Computed values

When Na3Ag2IrO6 (space group C2/m) is calculated with r²SCAN, the zz component of the Ir electric-field-gradient tensor in its principal axis system is 1.99 ×10²¹ V/m², the electric field gradient asymmetry η at the iridium nucleus is 0.11, the unsigned quadrupole coupling constant (QCC) of Ir is 39.3 MHz and the highest Ir NQR frequency is 19.7 MHz.

We ran r²SCAN on SnGa₃Y₄ (space group Imm2, orthorhombic) and found that its electronic DOS g(E_F) is 0.52 per eV per atom and its bare Sommerfeld coefficient is 9.84 mJ/(mol K²).

We ran r²SCAN on Al₃ScN₄ (space group Cm, monoclinic) (remark: signs depend on the cell's orientation) and found that its electronic contribution to the Pockels coefficient r33 is -0.02 pm/V.

We ran r²SCAN on Ti2Mn2CoIrGe2 (space group P-4m2) and found that its zz component of the Ir electric-field-gradient tensor in its principal axis system is 1.86 ×10²¹ V/m², its electric field gradient asymmetry η at the iridium nucleus is 0.00, its unsigned quadrupole coupling constant (QCC) of Ir is 36.8 MHz and its highest Ir NQR frequency is 18.4 MHz.

We ran r²SCAN on Al₂AuPd₃ (space group P2₁/m, monoclinic) and found that its zz component of the Au electric-field-gradient tensor in its principal axis system is -12.8 ×10²¹ V/m², its electric field gradient asymmetry η at the gold nucleus is 0.32, its unsigned quadrupole coupling constant (QCC) of Au is 169 MHz and its highest Au NQR frequency is 85.7 MHz.

We ran r²SCAN on the 189Os Mössbauer spectrum of Os₂NiNa₃O₉ (space group P3̄m1, trigonal) and found that its signed quadrupole coupling constant (QCC) of Os is -1.27 mm/s, its zz component of the Os electric-field-gradient tensor in its principal axis system is -1.78 ×10²¹ V/m² and its electric field gradient asymmetry η at the osmium nucleus is 0.06.

When K2Hg(BrO3)2(NO3)2 (space group Pnnm) is calculated with r²SCAN, the unsigned quadrupole coupling constant (QCC) of Hg is 27.6 MHz, the highest Hg NQR frequency is 13.8 MHz, the zz component of the N electric-field-gradient tensor in its principal axis system is -0.27 ×10²¹ V/m², the electric field gradient asymmetry η at the nitrogen nucleus is 0.49 and the unsigned quadrupole coupling constant (QCC) of N is 0.134 MHz.

When SrF3 (space group Cmcm) is calculated with r²SCAN, the electron effective mass m* is 11.00 m₀.

When IrNiBaSi₂ (space group I4̄m2, tetragonal) is calculated with r²SCAN, the electric field gradient asymmetry η at the silicon nucleus is 0.54.

We ran r²SCAN on the 193Ir Mössbauer spectrum of CaIrZnGa (space group C2/m) and found that its QS(Ir) is -2.22 mm/s, its zz component of the Ir electric-field-gradient tensor in its principal axis system is -13.9 ×10²¹ V/m² and its electric field gradient asymmetry η at the iridium nucleus is 0.43.

We ran r²SCAN on the 197Au Mössbauer spectrum of AuAgZr₄C₂ (space group Amm2, orthorhombic) and found that its QS(Au) is 1.98 mm/s, its zz component of the Au electric-field-gradient tensor in its principal axis system is 18.2 ×10²¹ V/m² and its electric field gradient asymmetry η at the gold nucleus is 0.40.

We ran r2SCAN + spin-orbit coupling on RuMnHf₂ (space group P4/mmm, tetragonal) and found that its anisotropy constant K is -0.35 MJ/m³ and its magnetocrystalline anisotropy energy is -0.15 meV per magnetic atom.

We ran r2SCAN + spin-orbit coupling on Pt₃Mn (space group I4/mmm, tetragonal) and found that its anisotropy constant K is 7.48 MJ/m³ and its magnetocrystalline anisotropy energy is 2.8 meV per magnetic atom.

When Au₂IrSc (space group P4/mmm, tetragonal) is calculated with r²SCAN, the zz component of the Ir electric-field-gradient tensor in its principal axis system is -11.9 ×10²¹ V/m² and the electric field gradient asymmetry η at the iridium nucleus is 0.00.

When ZrIBr₂ (space group Ama2, orthorhombic) is calculated with r2SCAN+rVV10 shifted to the HSE06 gap, the static index of refraction (electronic only) is 3.23 and the 589 nm refractive index is 1.56.

We ran r2SCAN + spin-orbit coupling on Sc3Co2Ni (space group P4/mmm) and found that its anisotropy constant K is -0.060 MJ/m³ and its magnetocrystalline anisotropy energy is -0.017 meV per magnetic atom.

When the 193Ir Mössbauer spectrum of IrLiF₆ (space group R3̄, rhombohedral) is calculated with r²SCAN, the QS(Ir) is 7.01 mm/s, the zz component of the Ir electric-field-gradient tensor in its principal axis system is 45.4 ×10²¹ V/m² and the electric field gradient asymmetry η at the iridium nucleus is 0.10.

We ran r2SCAN with HSE06 band edges on the point defect La_Ba in BaSb₂B₂O₇ (space group R32, rhombohedral) (growth conditions most conducive to defect formation) (remark: further charges may be stable) and found that its energy of formation for net charge +1 with the electron chemical potential at the VBM is -0.84 eV.

We ran r²SCAN on the 197Au Mössbauer spectrum of Zn₁₂AuCu₆ (space group R3̄, rhombohedral) and found that its QS(Au) is 0.23 mm/s, its zz component of the Au electric-field-gradient tensor in its principal axis system is 2.12 ×10²¹ V/m² and its electric field gradient asymmetry η at the gold nucleus is 0.00.

We ran r2SCAN+rVV10 on Cs2OsCl4F2 (space group I4/mmm) and found that its zz component of the Os electric-field-gradient tensor in its principal axis system is 26.6 ×10²¹ V/m² and its electric field gradient asymmetry η at the osmium nucleus is 0.00.

When K2PdC2 (space group P-3m1) (at 300 K) is calculated with r²SCAN, the median mean free path of heat carriers is 15 nm and the median heat-carrier lifetime is 5.0 ps.

We ran HSE06 + spin-orbit coupling on holes in SnAlSe (space group R3̄m, rhombohedral) and found that its 600 K Seebeck coefficient when doped to 1e+18 carriers per cubic centimeter is -18 uV/K, its 600 K Seebeck coefficient when doped to 1e+19 carriers per cubic centimeter is -17 uV/K and its 600 K Seebeck coefficient when doped to 1e+20 carriers per cubic centimeter is -4 uV/K.

When LaKGeS₄ (space group P2₁, monoclinic) is calculated with r2SCAN+rVV10 and r2SCAN, the electron effective mass including polaronic renormalisation is 2.9 m₀ and the hole-polaron mass m_pol is 2.4 m₀.

We ran r2SCAN + spin-orbit coupling on MnCr₂S₄ (manganese thiochromite) (space group C2/m, monoclinic) and found that its anisotropy constant K is 0.069 MJ/m³ and its magnetocrystalline anisotropy energy is 0.017 meV per magnetic atom.

We ran r²SCAN on the 193Ir Mössbauer spectrum of Sc3IrGa3Sn2 (space group P-62m) and found that its QS(Ir) is 0.42 mm/s, its zz component of the Ir electric-field-gradient tensor in its principal axis system is 2.71 ×10²¹ V/m² and its electric field gradient asymmetry η at the iridium nucleus is 0.00.

We ran r2SCAN + spin-orbit coupling on Ga₅As₃S₃ (space group Pmm2, orthorhombic) and found that its intrinsic Seebeck coefficient along the a axis at 600 K is 164 uV/K, its Seebeck coefficient along b at zero doping and T = 600 K is -1200 uV/K and its Seebeck tensor component S_cc at 600 K without doping is -628 uV/K.

When BiGaSr₃ (space group C2/m, monoclinic) is calculated with r2SCAN+rVV10, the Sr 4d projected DOS at the Fermi level (states/eV per Sr atom) is 0.18, the Ga 4s projected DOS at the Fermi level (states/eV per Ga atom) is 0.011, the Ga 4p projected DOS at the Fermi level (states/eV per Ga atom) is 0.46, the Bi 6s projected DOS at the Fermi level (states/eV per Bi atom) is 0.003 and the Bi 6p projected DOS at the Fermi level (states/eV per Bi atom) is 0.081.

We ran r2SCAN + spin-orbit coupling on holes in Mo₂TeSe₂S (space group P3m1, trigonal) (remark: The undoped crystal's own electrons and holes change the coefficient by 10 μV/K or more up to 10²⁰ per cm³ at 300 K, up to 10²⁰ at 600 K and up to 10²¹ at 900 K, and the second set's often at heavier doping and lower temperature too. Those values hang on the overlap, and on giving electrons and holes the same relaxation time. r2SCAN can close a real gap. HSE06 gives these bands no gap) and found that its 600 K Seebeck coefficient when doped to 1e+18 carriers per cubic centimeter is 11 uV/K and its 600 K Seebeck coefficient when doped to 1e+19 carriers per cubic centimeter is 14 uV/K.

We ran r²SCAN on Cu₂CaSrF₈ (space group I4̄, tetragonal) and found that its Sr root mean square displacement (1D RMSD) at 0 K is 0.041 angstrom, its Ca root mean square displacement (1D RMSD) at 0 K is 0.049 angstrom, its Cu root mean square displacement (1D RMSD) at 0 K is 0.048 angstrom and its F root mean square displacement (1D RMSD) at 0 K is 0.068 angstrom.

When KPbFeOF6 (space group P21/m) is calculated with r2SCAN+U, the n-type DOS effective mass is 14 m₀, the conduction band effective density of states N_c at 300 K is 1.3e+21 cm⁻³, the spacing of the two lowest conduction bands in the spin channel of the CBM is 0.01 eV, the hole mass is 2.7 m₀, the m*_DOS,h is 3.6 m₀ and the N_V (300 K) is 1.7e+20 cm⁻³.

When ZnSnAs₂(100) with a CuBr(100) overlayer, fit 3 is calculated with HSE06 (remark: not checked against measurements), the valence band offset E_v(CuBr) − E_v(ZnSnAs₂) is 0.27 eV and the conduction band offset E_c(CuBr) − E_c(ZnSnAs₂) is 1.79 eV.

When Co₃TeO₈ (space group C2/m, monoclinic) is calculated with r2SCAN+U+rVV10, the stiffness matrix element C46 is 4.7 GPa.